compound & system & functional & remark & total ionization cross section at an incident electron energy of 70 eV [Å²] & total ionization cross section at an incident electron energy of 100 eV [Å²] & total ionization cross section at an incident electron energy of 200 eV [Å²] & total ionization cross section at an incident electron energy of 500 eV [Å²] & total ionization cross section at an incident electron energy of 1000 eV [Å²] \\
\hline
gaseous AsBr & name: arsenic monobromide & binary-encounter-Bethe (BEB) theory on G0W0 levels//ωB97X-D3(BJ) & not checked against measurements & 8.52 & 7.79 & 5.66 & 3.09 & 1.82 \\
gaseous HfCl3(NC4H8) & name: trichloro(pyrrolidino)hafnium & binary-encounter-Bethe (BEB) theory on G0W0 levels//ωB97X-D3(BJ) & not checked against measurements & 27.2 & 26.2 & 20.5 & 11.9 & 7.18 \\
gaseous SnMe(SiH3) & name: methyl(silyl)tin & binary-encounter-Bethe (BEB) theory on G0W0 levels//ωB97X-D3(BJ) & not checked against measurements & 13.1 & 12.0 & 8.67 & 4.75 & 2.80 \\
gaseous Sb(NEtMe)2(OH) & name: bis(ethylmethylamido)(hydroxo)antimony & binary-encounter-Bethe (BEB) theory on G0W0 levels//ωB97X-D3(BJ) & not checked against measurements & 29.5 & 28.7 & 22.6 & 13.2 & 7.98 \\
gaseous GaCl2(iPr-amd) & name: dichloro(N,N'-diisopropylacetamidinato)gallium & binary-encounter-Bethe (BEB) theory on G0W0 levels//ωB97X-D3(BJ) & not checked against measurements & 35.5 & 34.5 & 27.6 & 16.4 & 10.1 \\
gaseous Al(allyl)Me2 & name: (allyl)dimethylaluminium & binary-encounter-Bethe (BEB) theory on G0W0 levels//ωB97X-D3(BJ) & not checked against measurements & 18.1 & 17.3 & 13.3 & 7.59 & 4.55 \\
gaseous BClBr & name: bromochloroboron & binary-encounter-Bethe (BEB) theory on G0W0 levels//ωB97X-D3(BJ) & not checked against measurements & 9.35 & 8.82 & 6.66 & 3.76 & 2.24 \\
gaseous MoFCl & name: chlorofluoromolybdenum & binary-encounter-Bethe (BEB) theory on G0W0 levels//ωB97X-D3(BJ) & not checked against measurements & 10.1 & 9.93 & 8.06 & 4.85 & 2.97 \\
gaseous Hf(OMe)4(py) & name: tetramethoxo(pyridine)hafnium & binary-encounter-Bethe (BEB) theory on Hartree-Fock orbitals with an ωB97M-V threshold & not checked against measurements & 33.5 & 33.3 & 27.3 & 16.4 & 10.1 \\
gaseous Ru(OH)4 & name: tetrahydroxoruthenium & binary-encounter-Bethe (BEB) theory on G0W0 levels//ωB97X-D3(BJ) & not checked against measurements & 13.8 & 14.0 & 11.9 & 7.43 & 4.61 \\
gaseous SiFI & name: fluoroiodosilylene & binary-encounter-Bethe (BEB) theory on G0W0 levels//ωB97X-D3(BJ) & not checked against measurements & 9.62 & 9.02 & 6.86 & 3.92 & 2.36 \\
gaseous Te(NH2) & name: amidotellurium & binary-encounter-Bethe (BEB) theory on G0W0 levels//ωB97X-D3(BJ) & not checked against measurements & 8.57 & 7.91 & 5.85 & 3.26 & 1.94 \\
gaseous SH(NEtMe) & name: (ethylmethylamido)hydridosulfur & binary-encounter-Bethe (BEB) theory on G0W0 levels//ωB97X-D3(BJ) & not checked against measurements & 15.5 & 14.9 & 11.7 & 6.74 & 4.06 \\
gaseous RuOBr4 & name: tetrabromooxoruthenium & binary-encounter-Bethe (BEB) theory on G0W0 levels//ωB97X-D3(BJ) & not checked against measurements & 23.5 & 22.3 & 17.2 & 9.88 & 5.94 \\
gaseous WBr4 & name: tungsten tetrabromide & binary-encounter-Bethe (BEB) theory on G0W0 levels//ωB97X-D3(BJ) & not checked against measurements & 22.2 & 20.8 & 15.6 & 8.77 & 5.22 \\